Computed values

- Ag3CuAl2 (P3m1), Ga substituting for Al (site 2 of 2), 1 in 8: r²SCAN a-axis lattice constant 2.864 Å, lattice parameter c 13.46 Å, average distance from the impurity site to the 12 nearest atoms 2.840 Å, relative change in mean atomic volume 0.279 %
- barium metatantalate (P-31m): MACE-MPA-0 (machine-learned potential) elastic stiffness constant C44 31.56 GPa, Poisson's ratio (Hill) 0.301, longitudinal acoustic velocity (polycrystalline average) 4.526 km s⁻¹, vt (polycrystal) 2.415 km s⁻¹, Debye temperature ΘD from the average sound velocity 318.0 K
- Nb4AuSiC2 (P-6m2), neutral silicon vacancy, 32-atom cell, from the pure elements: r²SCAN E_f 1.68 eV
- Y4Zn3Ga (R-3m), Er substituting for Y (next to 1 Ga and 7 Zn), 25% Er: HSE electronic DOS in a window of about ±0.4 eV centered on the Fermi energy 0.558 states/eV per atom, spin polarisation in the vicinity of the Fermi level 0.79 %, net spin magnetisation per cell 3.352 Bohr magnetons, largest single-site spin moment (m_max) 3.075 Bohr magnetons
- MgScHfFe (P4mm), (110) face, 6.5 Å film: WC WF 3.27 eV
- Ta2MoO6 (P42/mnm), (001) face, 12.8 Å film: SCAN+rVV10 WF 3.87 eV
- Ti3Ru2 (P4/mmm), (110) face, 6.5 Å film: r2SCAN+D3(BJ)-ATM electronic DOS in a window of about ±0.2 eV centered on the Fermi energy 0.841 states/eV per atom
- HfTa4VC4 (P2/m), neutral tantalum vacancy (site 1 of 2), 30-atom cell, from the pure elements: LDA (remark: doubtful: it includes the strain energy of another functional's geometry) E_f 6.04 eV
- AlP3 (R-3m), (10-11) face, 10.2 Å film: v2-sregTM computed bandgap 0.77 eV
- NbWS3Te (Pm), neutral sulfur vacancy (site 2 of 3), 36-atom cell, from the pure elements: PET-OMAD-S (machine-learned potential) (remark: doubtful: it includes the strain energy of another functional's geometry) E_f 3.34 eV
- BaCu3O4 (Cmmm), vanadium-for-copper substitution (site 1 of 2), 1 in 12: r²SCAN electronic DOS in a window of about ±0.4 eV centered on the Fermi energy 0.247 states/eV per atom, spin polarisation in the vicinity of the Fermi level -20.93 %, net spin magnetisation per cell 6.785 Bohr magnetons, largest single-site spin moment (m_max) 1.415 Bohr magnetons
- ZnGa2SiAs4 (I-42m), cadmium-for-gallium substitution, 1 in 10: HSE (remark: doubtful: it includes the strain energy of another functional's geometry) substitution energy E_sub 1.60 eV